Computed values

Within r2SCAN meta-GGA, CsNa2SbSe4 (I-42m) is found to have a mean electron effective mass of 0.81 m_e.